A Ga atom (with a share of the trapped electrons; neighbours O at 1.83, 1.92 and 1.94 Å; nearest metal Zn at 2.35 Å; 3.32 Å from the defect) at interstitial H (charge -1; as a hydroxyl; nearest metals Zn at 2.5 Å, Ga at 2.6 Å, Ga at 2.6 Å, Zn at 2.7 Å and Zn at 2.9 Å) in amorphous gallium-zinc oxide (1:1 Ga:Zn) was studied in HSE06 ΔSCF on r2SCAN geometries (remark: not checked against measurements; a learned potential made the glass; metals trap two of the electrons; without the cell's charged background, about 0.2 eV higher per unit of positive charge), where its Ga 2p binding energy relative to the average for gallium in the defect-free film equals -0.97 eV.
Within r2SCAN ΔSCF, a Ga atom (neighbours O at 1.80, 1.92 and 1.92 Å; H at 1.55 Å; nearest metal Ga at 2.85 Å; 1.55 Å from the defect) at an O vacancy holding one H (charge -1; as H on metal; the missing O was bonded to 2 In and 1 Ga; nearest metals In at 1.9 Å, In at 1.9 Å, Ga at 1.9 Å, In at 3.3 Å and Ga at 3.5 Å) in amorphous indium-gallium oxide (1:2 In:Ga) (remark: not checked against measurements; a learned potential made the glass; metals trap two of the electrons, and in HSE06 such forms are almost never as stable as charge +1; without the cell's charged background, about 0.2 eV higher per unit of positive charge) is found to have a Ga 2p binding energy relative to the average for gallium in the defect-free film of -0.01 eV.
The nearest metal to an H on metal at interstitial H (charge -1) in a-InGaZnO<sub>4</sub> (cooling rate 3 K/ps) was studied in LAK ΔSCF on r2SCAN geometries (remark: not checked against measurements; a learned potential made the glass; without the cell's charged background, about 0.2 eV higher per unit of positive charge; some sites include a lasting rearrangement of the glass; most sites probably have a lower form), where its ΔE<sub>B</sub>(Ga 2p) relative to the Ga average in the defect-free film (mean of 7 sites where the atom is Ga) equals -0.24 eV, its lower end of the range of Ga 2p binding-energy shifts ΔE<sub>b</sub> at 7 Ga sites (zero at the Ga mean of the film without defects) equals -0.42 eV, its highest gallium 2p binding-energy shift among the 7 sites occupied by gallium, with that element's mean in the defect-free film taken as zero equals -0.09 eV, its ΔE<sub>B</sub>(Zn 2p) relative to the Zn average in the defect-free film (mean of 16 sites where the atom is Zn) equals -0.05 eV, its lower end of the range of Zn 2p binding-energy shifts ΔE<sub>b</sub> at 16 Zn sites (zero at the Zn mean of the film without defects) equals -0.54 eV and its highest zinc 2p binding-energy shift among the 16 sites occupied by zinc, with that element's mean in the defect-free film taken as zero equals 0.37 eV.
Within r2SCAN ΔSCF, a Ga atom (neighbours O at 1.91, 1.95, 1.97, 1.97, 1.99 and 2.32 Å; nearest metal Ga at 2.80 Å; 2.36 Å from the defect) at interstitial H (charge +1; as a hydroxyl; nearest metals Ga at 2.3 Å, Ga at 2.4 Å, Ga at 2.7 Å, Ga at 2.9 Å and Ga at 3.1 Å) in amorphous gallium-zinc oxide (5:1 Ga:Zn) (remark: not checked against measurements; a learned potential made the glass; without the cell's charged background, about 0.2 eV higher per unit of positive charge) is found to have a Ga 2p binding energy relative to the average for gallium in the defect-free film of 0.05 eV.